compound & space group & method & result \\
\hline
BaRh2Sb2 & I4/mmm & DFT (r2SCAN) & density 7.80 g/cm3; cohesive energy (E$_{coh}$) 4.37 eV atom⁻¹; DOS at E$_F$ 0.75 per eV per atom \\
CsB$_2$F$_7$ & C2 & DFT (PBE) & density 2.51 g/cm3; formation energy ΔE$_{cp}$ relative to the most competing phases 7 meV atom⁻¹; cohesive energy (E$_{coh}$) 5.08 eV atom⁻¹ \\